Calculated properties

When Be(NH<sub>2</sub>)<sub>2</sub> [Ibam, No. 72] is calculated with r2SCAN+D3, the energy of formation is -0.62 eV/atom.
When Hf<sub>4</sub>Al<sub>11</sub>Si [Pmmm, No. 47] is calculated with r2SCAN+rVV10, the energy of formation is -0.42 eV/atom.
We ran r2SCAN on MgRh<sub>2</sub>P [Fm-3m, No. 225] and found that its energy of formation is -0.45 eV/atom.
When Ra<sub>2</sub>BiAcO<sub>6</sub> [Fm-3m, No. 225] is calculated with r2SCAN+rVV10, the energy of formation is -2.56 eV/atom.
We ran PBEsol on potassium metagermanate [Cmc2<sub>1</sub>, No. 36] and found that its energy of formation is -1.81 eV/atom.
We ran r2SCAN+rVV10 on RbBiTe<sub>2</sub> [R-3m, No. 166] and found that its energy of formation is -0.73 eV/atom.
When AlGeTe [R-3m, No. 166] is calculated with r2SCAN+rVV10, the energy of formation is -0.33 eV/atom.
When TiWOs [P4mm, No. 99] is calculated with r2SCAN, the energy of formation is -0.39 eV/atom.
We ran r2SCAN on Mg<sub>3</sub>ZnO<sub>4</sub> [P4/mmm, No. 123] and found that its energy of formation is -2.62 eV/atom.
When HgI (I4/mmm) is measured, the formation enthalpy is -28.91 kcal/mol for Hg2I2 (298 K). We ran rev-vdW-DF2 on moschelite (mercury(I) iodide) [I4/mmm, No. 139] and found that its energy of formation is -0.23 eV/atom.
When LiMgAgZn [F-43m, No. 216] is calculated with r2SCAN, the energy of formation is -0.18 eV/atom.
We ran PBEsol on K<sub>2</sub>AgBi [Cmcm, No. 63] and found that its energy of formation is -0.31 eV/atom.
When TaSeS [R3m, No. 160] is calculated with rev-vdW-DF2, the energy of formation is -0.97 eV/atom.
When ThCo2Si2 [I4/mmm] is calculated with r2SCAN, the energy of formation is -0.74 eV/atom.
We ran r2SCAN on PdCd<sub>4</sub> [Im-3m, No. 229] and found that its energy of formation is -0.18 eV/atom.
We ran r2SCAN+rVV10 on AuLi3Te2 [R-3c] and found that its energy of formation is -0.84 eV/atom.
We ran r2SCAN on KNa<sub>2</sub>Bi [Fm-3m, No. 225] and found that its energy of formation is -0.53 eV/atom.
When Li4Br3Cl [R-3m] is calculated with r2SCAN+rVV10, the energy of formation is -1.83 eV/atom.
We ran r2SCAN on trilithium phosphide [P6/mmm, No. 191] and found that its energy of formation is -0.69 eV/atom.
We ran r2SCAN+rVV10 on Na2NiO2 [Immm] and found that its energy of formation is -1.40 eV/atom.
When RbScO<sub>2</sub> [P6<sub>3</sub>/mmc, No. 194] is calculated with HSE06, the energy of formation is -2.77 eV/atom.
We ran r2SCAN+rVV10 on Ta<sub>3</sub>O<sub>7</sub>F [P2/c, No. 13] and found that its energy of formation is -3.20 eV/atom.
We ran r2SCAN on Hf<sub>3</sub>H<sub>2</sub>F<sub>10</sub> [P-1, No. 2] and found that its energy of formation is -3.39 eV/atom.
When CaZn<sub>2</sub>As<sub>2</sub> [P-3m1, No. 164] is calculated with r2SCAN, the energy of formation is -0.81 eV/atom.
We ran r2SCAN+D4 on Ti<sub>2</sub>O<sub>3</sub>(TeO<sub>3</sub>) [P2<sub>1</sub>, No. 4] and found that its energy of formation is -2.56 eV/atom.
When Pb<sub>2</sub>InS<sub>2</sub>Cl [P3m1, No. 156] is calculated with r2SCAN+rVV10, the energy of formation is -0.75 eV/atom.
We ran r2SCAN on ZrReTc [Imma, No. 74] and found that its energy of formation is -0.35 eV/atom.
We ran r2SCAN on K<sub>3</sub>CuW<sub>2</sub>O<sub>8</sub> [C2/c, No. 15] (non-spin-polarized) and found that its energy of formation is -2.10 eV/atom.
When Hf<sub>4</sub>InC<sub>2</sub>S [P-6m2, No. 187] is calculated with r2SCAN, the energy of formation is -1.16 eV/atom.
When CaPt [Cmcm, No. 63] is calculated with r2SCAN, the energy of formation is -0.94 eV/atom.
When SrHfSe3 [Cmcm] is calculated with r2SCAN+rVV10, the energy of formation is -1.87 eV/atom.
When CsSb<sub>4</sub>O<sub>6</sub>Cl [P6/mmm, No. 191] is calculated with r2SCAN+rVV10, the energy of formation is -1.52 eV/atom.